Calculated properties

When iridium tungsten oxide (IrWO₅) (Amm2, orthorhombic) (+1.6% (001) biaxial strain, out-of-plane dimension fixed) is calculated with MACE-MPA-0 (machine-learned potential), the strain energy per atom is 9.953 meV atom⁻¹ and the mean in-plane stress σ∥ (positive = tensile) is 6.933 GPa.